Simulation summary

formula & symmetry & system & lab value & functional & remark & result \\
\hline
CoRuAl & F-43m & - & - & LDA & doubtful & average DOS within approximately ±0.2 eV of the Fermi level 0.799 states/eV per atom; spin polarization near the Fermi level 19.30 % \\
AuAlSe$_{2}$ & P3m1 & - & - & revPBE & - & average DOS within approximately ±0.2 eV of the Fermi level 0.158 states/eV per atom \\
Nb$_{2}$Ta$_{2}$CN$_{3}$ & Cmmm & - & - & PBEsol & - & average DOS within approximately ±0.2 eV of the Fermi level 0.374 states/eV per atom \\
RhCu & Pmma & -2.4% uniaxial strain along [010] & - & PBE & - & average DOS within approximately ±0.2 eV of the Fermi level 1.264 states/eV per atom; average electron speed at the Fermi level 2.634 10⁵ m/s; spin polarization near the Fermi level -10.25 %; max. atomic spin moment m$_{s}$ 0.612 Bohr magnetons \\
RhPt$_{2}$Ni & P3m1 & - & - & LDA & - & average DOS within approximately ±0.2 eV of the Fermi level 1.840 states/eV per atom; average electron speed at the Fermi level 2.644 10⁵ m/s; spin polarization near the Fermi level -21.97 %; max. atomic spin moment m$_{s}$ 0.837 Bohr magnetons \\
CsCl-type PdAl & - & - & - & PBE & doubtful: the cell isn't fully relaxed & average DOS within approximately ±0.2 eV of the Fermi level 0.486 states/eV per atom; average electron speed at the Fermi level 5.708 10⁵ m/s; polycrystalline shear modulus in the Voigt-Reuss-Hill approximation 49.65 GPa; VRH Young's modulus 134.5 GPa; elastic constant C$_{11}$ 187.5 GPa; elastic constant C$_{12}$ 137.8 GPa \\
AgAl & R-3m & - & - & PBEsol & - & average DOS within approximately ±0.2 eV of the Fermi level 0.327 states/eV per atom \\
TiIrO$_{3}$ & R3c & - & - & PBE & - & average DOS within approximately ±0.2 eV of the Fermi level 0.631 states/eV per atom; spin polarization near the Fermi level 68.21 %; max. atomic spin moment m$_{s}$ 0.516 Bohr magnetons \\
AlB$_{3}$N$_{3}$As & P3m1 & at 2 GPa & - & revPBE+D3(BJ) & - & average DOS within approximately ±0.2 eV of the Fermi level 0.210 states/eV per atom \\
CoNi2Al3 & P4/mmm & - & - & PBE+rVV10L & - & average DOS within approximately ±0.2 eV of the Fermi level 0.498 states/eV per atom \\
NbWSSe$_{3}$ & P3m1 & +1% biaxial strain in the (0001) plane & - & r2SCAN+D3(BJ) & - & average DOS within approximately ±0.2 eV of the Fermi level 0.480 states/eV per atom; ΔE vs. the undeformed cell 2.822 meV atom⁻¹; mean in-plane normal stress in the tension-positive convention 2.297 GPa \\
tetragonal perovskite SRO & I4/mcm & - & SrRuO3 (perovskite, Pnma): ordered moment = 1.4 μB (for Ru, neutron diffraction) & PBEsol & - & average DOS within approximately ±0.2 eV of the Fermi level 0.548 states/eV per atom; spin polarization near the Fermi level -19.62 %; max. atomic spin moment m$_{s}$ 1.094 Bohr magnetons \\
silver indium sulfide & R-3m & on the lattice of AgBiS2 & - & PBE & doubtful & average DOS within approximately ±0.2 eV of the Fermi level 0.095 states/eV per atom \\
TaNI & - & free-standing 2D crystal & - & LDA & - & average DOS within approximately ±0.2 eV of the Fermi level 0.482 states/eV per atom \\
WMo$_{2}$ & P-3m1 & - & - & r2SCAN+rVV10 & - & average DOS within approximately ±0.2 eV of the Fermi level 0.498 states/eV per atom; average electron speed at the Fermi level 8.093 10⁵ m/s \\
Y$_{3}$Ti$_{3}$Al$_{2}$C$_{2}$ & P4mm & +4.5% biaxial strain in the (100) plane & - & PBE & - & average DOS within approximately ±0.2 eV of the Fermi level 0.822 states/eV per atom; ΔE vs. the undeformed cell 42.40 meV atom⁻¹; mean in-plane normal stress in the tension-positive convention 7.042 GPa \\